First-principles data

hydroxylated (-111) surface of monoclinic HfO2, bearing 2.3 terminal and 2.3 bridging OH groups per square nanometre, reaction O-H* + O-Hf(MeCp)2(OMe)* → (O)2Hf(MeCp)2* + MeOH (later ligand exchange; following O-H* + Hf(MeCp)2Me(OMe) → O-Hf(MeCp)2(OMe)* + CH4; the grafted Hf is bonded to one O of the surface), 1.31 nm² cell by RPBE//r2SCAN+rVV10 (remark: not checked against measurements) => reaction energy (to the separated products, at the best site found) 0.73 eV
an isolated pair of neutral Be and Au atoms, lowest electronic state found, spin-unrestricted by scalar-relativistic r2SCAN => net number of unpaired spins (0.45 Å apart) 1, net number of unpaired spins (0.5 Å apart) 1, net number of unpaired spins (0.6 Å apart) 1, net number of unpaired spins (0.7 Å apart) 1, net number of unpaired spins (0.8 Å apart) 1, net number of unpaired spins (0.9 Å apart) 1
the reaction IrCl(CO)2* → Ir(CO)2* + Cl* on Al/Ir-terminated IrAl(110) by rev-vdW-DF2 (remark: this method missed its lab check) => activation barrier from the adsorbed reactant 0.32 eV
the reaction ZnF2* → ZnF* + F* on Ru(0001) by rev-vdW-DF2 (remark: this method puts whole depositions too far uphill) => reaction energy (each species adsorbed separately) -0.03 eV
tetragonal perovskite barium titanium oxide, Si_Ba by r2SCAN with HSE06 band edges (remark: the perfect host is probably unstable at 0 K; a further charge may be stable) => highest stable charge 2 e, lowest stable charge 0.00 e
amorphous In-Ga-Zn oxide (In:Ga:Zn = 3:2:1), Ga atom (neighbours O at 1.84, 1.84 and 1.88 Å; nearest metal Ga at 3.03 Å; 1.98 Å from the defect) with the most spin in its sphere at an O vacancy (charge +1; the missing O was bonded to 2 In, 1 Ga and 1 Zn; nearest metals Ga at 2.0 Å, Zn at 2.5 Å, In at 2.7 Å, In at 3.1 Å and In at 3.6 Å) by LAK on r2SCAN geometries (remark: not checked against measurements; a learned potential made the glass; it may ionize in a larger cell; the isotropic part lacks core polarization; this form is never the stable one in HSE06) => isotropic ⁶⁹Ga hyperfine coupling 2034 MHz, principal ⁶⁹Ga hyperfine value (smallest in size) 1969 MHz, principal ⁶⁹Ga hyperfine value (middle in size) 1971 MHz, principal ⁶⁹Ga hyperfine value (largest in size) 2163 MHz
amorphous In-Ga-Zn oxide (In:Ga:Zn = 1:2:1), O atom (neighbours Ga at 1.85 Å (which has 4 O), Ga at 1.97 Å (5 O), In at 2.10 Å (5 O)), defect-free, quenched sample 2, 1 eV broadening, energy scale calibrated to ZnO's measured peak by r2SCAN with a full core hole (remark: not checked against measurements; a learned potential made the glass) => peak cross-section of the O K-edge absorption (1st of 2 peaks) 0.90 Mb, peak cross-section of the O K-edge absorption (2nd of 2 peaks) 1.12 Mb
cleavage of the BBr2(CO)–Br bond in gas-phase BBr3(CO) by ωB97M-V//ωB97X-D3(BJ) (remark: not checked against measurements) => bond dissociation energy at 0 K 2.66 eV